## InK2CsBr4 (I4/mmm)
DFT-r2SCAN results
volume: 39.9 Å³/atom

## NiZrSi (Pnma)
DFT-PBEsol results
volume: 14.6 Å³/atom

## Sc2Ca6O (Fm-3m)
DFT-HSE06 results
volume: 31.4 Å³/atom

## AlWTiHf2N5 (Imm2)
MACE-MPA-0 (machine-learned potential) results
volume: 10.5 Å³/atom

## Au3MoTe4 (P-43m)
MACE-MPA-0 (machine-learned potential) results
volume: 30.9 Å³/atom

## Hg4ZnTe5 (R-3m)
DFT-r2SCAN results
volume: 27.4 Å³/atom

## Mg4SSe2Te (Aem2)
BLYP results
volume: 28.4 Å³/atom

## Hf3Te2 (I4/mmm), [100] axis strained uniaxially by +1.5%
rVV10 results
volume: 25.5 Å³/atom